First-principles data

Within HISS, the Pd_Si defect in diamond cubic silicon (space group Fd-3m) (total spin moment of 1 μB in the +1 charge state and 0 μB in the 0 charge state) (remark: the spin is unsure; this method missed its lab check) is found to have an E(+1/0) - E_VBM of 0.48 eV and an E_CBM - E(+1/0) of 0.94 eV. Experimentally, Si (Fd-3m) has a defect level above the valence band of 0.32 eV (for Pd, donor, atomic configuration uncertain, Hall effect or DLTS).
ZrCp(NMe2)3 adsorbed on bare Ge(100), with buckled dimers (p(2×2)) (molecular adsorption, coverage 0.78 nm⁻²) was studied in rev-vdW-DF2//r2SCAN+rVV10 (remark: the same calculation in r2SCAN+rVV10 missed its lab check), where its energy of adsorption, negative when adsorption is favorable equals -1.54 eV.
An O_i-O_i pair in β-silicon nitride (charge -1, spin 1/2, about C1 symmetry, nucleus: Si with 4 N at 1.72 to 1.74 Å, 2.61 Å from the atom with the most spin) was studied in DFT-HSE06, where its integrated spin magnetization in the atom's Voronoi volume equals 0.022 electrons, its integrated s spin density inside the atomic PAW sphere equals 0.006 electrons, its integrated p spin density inside the atomic PAW sphere equals 0.012 electrons and its d-projected spin magnetization within the atom's PAW sphere equals 0.004 electrons.
Within scalar-relativistic r2SCAN, a two-atom system of uncharged Ar and Sb in free space (lowest state found, V(r)/(Z_1Z_2e²/4πε_0r)) (remark: not checked against measurements) is found to have a screening function φ(1.2 Å) of 0.00702, a screening function φ(1.3 Å) of 0.00526, a screening function φ(1.4 Å) of 0.00390, a screening function φ(1.5 Å) of 0.00288, a screening function φ(1.6 Å) of 0.00213 and a screening function φ(1.8 Å) of 0.00118.
Within r2SCAN+rVV10, a surface Ir atom (bonded to 9 Ir, and to In of the adsorbate; level with the adsorbate-free surface's top heavy atom; one of 3 alike) beside reacted InMe3 (split into CH3In (on Ir) and 2 × CH3 (on Ir)) on bare Ir(111) (coverage 0.98 per nm²) (remark: other products may be lower) is found to have an Ir-Ir bond length (min) of 2.66 Å, a max. Ir-Ir bond distance of 2.78 Å and a length of the Ir-In bond to the adsorbed species of 2.72 Å.
A C atom (in C2H6N; bonded to 3 H and N; C-N 1.47 Å) of the adsorbed product of the step SiMe3(NMe2) → SiMe3* + NMe2* on clean monoclinic HfO2(-111) surface (coverage 0.76 × 10¹⁴ cm⁻²) was studied in r2SCAN ΔSCF on r2SCAN+rVV10 geometries (remark: its lab check passed, but had no case like this; the product may have lower forms), where its C 1s BE (vs. E_vac of the adsorbate-free surface, one-point calibration to experiment) equals 290.03 eV.
Within ωB97X-D3(BJ), the gas-phase reaction WF6 + cyclo[OSiH2OSiH2OSiH2] → W(OSiH2OSiH2OSiH2F)F5 (second reactant: a molecular model of a siloxane ring of three Si; surface modeled: silica) is found to have an internuclear distance R(W-F) of the ruptured bond in the reaction product of 3.67 Å, a MBO of the broken W–F bond in the product of 0.00, an interatomic distance R(W-O) of the newly created bond in the product of 1.82 Å, a W-O Mayer BO (bond formed, product) of 1.27, an interatomic distance R(Si-F) of the newly created bond in the product of 1.61 Å and a Si-F Mayer BO (bond formed, product) of 1.05.
Within DFT-r2SCAN, an In atom (bonded to 6 O; to 5 O without the defect; 2.55 Å from the defect) at interstitial H (charge -1; as a hydroxyl; nearest metals In at 2.4 Å, In at 2.5 Å, In at 2.6 Å, In at 2.8 Å and In at 3.1 Å) in amorphous In2O3 (remark: not checked against measurements; a learned potential made the glass; the structure isn't a minimum in HSE06; metals trap two of the electrons, and in HSE06 such forms are almost never as stable as charge +1; includes a lasting rearrangement of the glass; without the cell's charged background, about 0.2 eV higher per unit of positive charge; with the core hole its sign may differ) is found to have an initial-state chemical shift of the In 1s binding energy from its mean in the defect-free film of 0.15 eV and an initial-state In 1s core-level binding energy shift relative to the same atom in the defect-free structure of 0.18 eV.
Within HSE06 at r2SCAN's lattice, a N_O-C_O pair in β-gallium(III) oxide (charge +3, at a 3-fold site of O, C1 symmetry, local vibrational mode: the 2nd highest of 2, mainly a stretch of O-C) (remark: its lab check passed, but had no case like this; the structure may be metastable in r2SCAN) is found to have a harmonic frequency ω of 1113 cm^-1.
Within PBEsol ΔSCF on r2SCAN geometries, a H_i-F_O pair in anatase (titanium dioxide) (charge +2, atom: F with 3 Ti at 2.07 to 2.22 Å and 2 O at 2.48 Å, part of the defect) (remark: such values missed their lab check, which had only other elements) is found to have a F 1s binding energy minus that of fluorine substituting for oxygen in charge state +1 of 0.01 eV.
Within harmonic transition-state theory on rev-vdW-DF2, splitting of chemisorbed SiBrCH3 into adsorbed SiCH3 and a bromine adatom on Si-terminated WSi2(112) with the tetragonal structure (remark: this method missed its lab check on barriers) is found to have a log10 of the forward rate constant in s⁻¹ at 200 °C of 10.2, a log10 of the forward rate constant in s⁻¹ at 300 °C of 10.6, a log10 of the forward rate constant in s⁻¹ at 400 °C of 10.8 and a log10 of the backward rate constant in site⁻¹ s⁻¹ at 300 °C and unit coverages of 7.9.
Sb2 cluster on freestanding monolayer MoS2 with one in 16 top S atoms missing (most stable configuration found, no reaction with the surface) was studied in rev-vdW-DF2 (remark: the same calculation in r2SCAN+rVV10 missed its lab check; each separated part has a vacancy of its own; the flat form isn't level), where its energy per atom to break the cluster up completely into isolated adatoms on the surface equals -0.88 eV and its energy cost of splitting off one atom as an isolated adatom equals -1.75 eV.
Within detailed balance with unit sticking on rev-vdW-DF2, CH3CH2OH on W(110) (remark: this method missed its lab check on binding energies) is found to have a log10 of the thermal desorption rate constant k_des in s⁻¹ at 200 °C of 6.6, a log10 of the thermal desorption rate constant k_des in s⁻¹ at 300 °C of 8.3 and a log10 of the thermal desorption rate constant k_des in s⁻¹ at 400 °C of 9.4.
Within r2SCAN+rVV10, SiMe4 adsorbed on bare Cu(111) (molecular adsorption, coverage 1.14 nm⁻²) is found to have a surface deformation energy of 0.00 eV, an energy cost of distorting the adsorbate from its free geometry to its adsorbed geometry of 0.01 eV, an interaction energy of the strained adsorbate and surface in the distortion/interaction analysis of -0.47 eV and a nonlocal dispersion contribution to the adsorption energy of -0.35 eV.
A v_O-v_Hf pair in HZO (HfZrO4) (space group Pc) (atomically ordered alloy, global-minimum geometry for each charge state q) was studied in DFT-HSE06 (remark: the supercell may bias an open shell's anisotropy; not checked against measurements), where its lowest principal value of the force dipole tensor at defect charge q = -3, Fermi level at the top of the valence band (positive when it dilates the crystal) equals 1.8 eV, its intermediate principal double-force moment of the defect (elastic dipole, positive = expansive), charge -3, Fermi level at the top of the valence band equals 13.4 eV and its maximum principal elastic dipole, charge -3, E_F − E_VBM = 0 (positive for expansion) equals 15.2 eV.
Within DFT-r2SCAN, a Ga atom (bonded to 4 O; 3.52 Å from the defect) at an O vacancy holding one H (charge +1; as H on metal; the missing O was bonded to 3 In; nearest metals In at 2.0 Å, In at 2.5 Å, Zn at 2.8 Å, In at 2.9 Å and In at 3.3 Å) in amorphous In-Ga-Zn-O (In:Ga:Zn = 4:2:3) (remark: such values missed their lab check; a learned potential made the glass; the sign means little, as η is near 1) is found to have a ⁷¹Ga quadrupolar coupling constant C_Q of 15.2 MHz and an electric field gradient asymmetry parameter of 0.90.
Within r2SCAN-D4//ωB97X-D3(BJ), the gas-phase dissociative ionization e⁻ + n-C5H12 → nBu⁺ (rearranged) + CH3 + 2 e⁻ (parent molecule: pentane) is found to have a 0 K thermochemical threshold energy of 10.49 eV.
the wurtzite polymorph of AlN with P substituting for 4.17 of every 100 anions (unstrained Al48P2N46 supercell) was studied in r2SCAN+rVV10, where its effective coordination number of aluminum equals 3.9, its mean bond length of aluminum atoms equals 1.899 Å, its effective coordination number of nitrogen equals 4.0, its mean bond length of nitrogen atoms equals 1.896 Å, its effective coordination number of phosphorus equals 4.2 and its mean bond length of phosphorus atoms equals 2.249 Å.
Within HSE06 on r2SCAN geometries, an O atom (bonded to 2 In and 2 Zn; 2.83 Å from the defect) at interstitial H (charge +1; as a hydroxyl; nearest metals Zn at 2.3 Å, Zn at 2.5 Å, Zn at 2.5 Å, In at 2.6 Å and In at 2.7 Å) in amorphous In-Ga-Zn-O (In:Ga:Zn = 3:1:2) (remark: such values missed their lab check; a learned potential made the glass) is found to have a C_Q (e²qQ/h) of ¹⁷O of 3.40 MHz.
Within scalar-relativistic LDA, a two-atom system of uncharged Rb and Lu in free space (pair energy minus the sum of the isolated-atom energies, lowest state found) (remark: not checked against measurements) is found to have an interaction energy at a separation of 0.35 Å of 8941.6 eV, an interaction energy at a separation of 0.4 Å of 6098.2 eV, an interaction energy at a separation of 0.45 Å of 4297.4 eV, an interaction energy at a separation of 0.5 Å of 3087.9 eV, an interaction energy at a separation of 0.6 Å of 1616.2 eV and an interaction energy at a separation of 0.7 Å of 903.8 eV.
Within r2SCAN+rVV10//rev-vdW-DF2, the reaction CH2CC* → CHCC* + H* on Ni/Si-terminated NiSi(111) (remark: the same calculation in rev-vdW-DF2 missed its lab check) is found to have an energy barrier for the surface reaction from the adsorbed initial state of 0.76 eV.
Within B3LYP-D4/C-PCM, the second transition state in the aqueous cleavage of the Ge-Ge bond of GeH2F-GeH3 (a cluster model of germanium) by HF2⁻ (3 further explicit waters, etchant at 1 mol/L, associative path; at this point: Ge-F forms, Ge-Ge breaks and H transfer) is found to have a length of the Ge–Ge bond to the leaving group of 3.838 Å, an imag. freq. (abs. value) of 100 cm^-1, a length of the partially formed Ge-F bond of 2.401 Å and an angle of the bond being formed to the leaving-group bond of 93 degrees.
Within DFT-r2SCAN, a single N-for-O substitution in amorphous-phase InGaZnO4 (O site with Ga–O = 1.83 Å and In–O = 2.11, 2.18, 2.27 Å before defect formation) (remark: a learned potential made the glass; not checked against measurements, and a related check on crystals missed; the RPA puts such levels lower in energy; one site in one model) is found to have an E_CBM - E(+1/-1) of 0.72 eV.
Within BEEF-vdW on rescaled rev-vdW-DF2 geometries, Zn_Si in IrSi(011) (Si-terminated, top-plane site) (unit cell with b < a < c) (remark: the same calculation in rev-vdW-DF2 missed its lab check on pure metals) is found to have a ΔE_sub (Zn from Zn(s), Si to Si(s)) of 0.74 eV and an E_segr from a like site at 4.5 Å depth to this site (negative if exothermic) of -0.94 eV.